{"compound": "Fe2Al3", "space_group": "P-3m1", "method": "DFT (LDA)", "remark": "not the ground state; doubtful", "enthalpy of formation [eV per atom]": -0.28}
{"compound": "ZrAgSn", "space_group": "I4/mmm, tetragonal", "method": "DFT (PBEsol)", "enthalpy of formation [eV per atom]": -0.39}
{"compound": "Cs₅CuO₂Te", "space_group": "P4/mmm, tetragonal", "method": "SevenNet-0 (machine-learned potential)", "enthalpy of formation [eV per atom]": -1.07}
{"compound": "Cu₂SnS₂Te", "space_group": "Imm2, orthorhombic", "method": "DFT (PBEsol)", "enthalpy of formation [eV per atom]": -0.26}
{"compound": "Ti₅Sb", "space_group": "Cmmm, orthorhombic", "method": "hybrid DFT (HSE06)", "remark": "doubtful: it includes the strain energy of another functional's geometry", "enthalpy of formation [eV per atom]": -0.27}
{"compound": "Y₃AgCd₂", "space_group": "P-3m1, trigonal", "method": "TM", "remark": "doubtful: it includes the strain energy of another functional's geometry", "enthalpy of formation [eV per atom]": -0.31}
{"compound": "ZrTeSe", "space_group": "P1, triclinic", "system": "ordering with P1 symmetry, 54% of pairs unlike", "method": "vdW-DF3-opt1", "remark": "doubtful: it includes the strain energy of another functional's geometry", "enthalpy of formation [eV per atom]": -1.04}
{"compound": "ZnFe2O4", "space_group": "Imma", "measured": "ZnFe2O4 (Fd-3m): formation enthalpy -1171.6 kJ/mol (298 K)", "method": "DFT (PBEsol)", "enthalpy of formation [eV per atom]": -1.32}
{"compound": "Mn₂Fe₃Co₂Ni₃", "space_group": "P4/mmm, tetragonal", "method": "N12", "remark": "doubtful: it includes the strain energy of another functional's geometry", "enthalpy of formation [eV per atom]": 0.01}
{"compound": "Ca2Pd2Sn3Ge", "space_group": "Cm", "method": "DFT (LDA)", "remark": "doubtful: it includes the strain energy of another functional's geometry", "enthalpy of formation [eV per atom]": -0.72}
{"compound": "ordered Hg₀.₅Zn₀.₅S₀.₂₅Te₀.₇₅", "space_group": "Pmmm, orthorhombic", "method": "DFT (LDA)", "remark": "doubtful: it includes the strain energy of another functional's geometry", "enthalpy of formation [eV per atom]": -0.08}
{"compound": "Pb4SnSeTe4", "space_group": "I4/mmm", "method": "SevenNet-l3i5 (machine-learned potential)", "enthalpy of formation [eV per atom]": -0.40}
{"compound": "CdAlAsTe", "space_group": "R3m, rhombohedral", "method": "DFT (r2SCAN)", "enthalpy of formation [eV per atom]": -0.47}
{"compound": "TiMoS₃Se", "space_group": "R3m, rhombohedral", "method": "BEEF-vdW", "enthalpy of formation [eV per atom]": -0.98}
{"compound": "LaMgGa4", "space_group": "P6/mmm", "method": "SCAN+rVV10", "enthalpy of formation [eV per atom]": -0.55}
{"compound": "ordered PtSe₁.₇₅Te₀.₂₅", "space_group": "P3m1, trigonal", "method": "r2SCAN+D3(BJ)", "enthalpy of formation [eV per atom]": -0.43}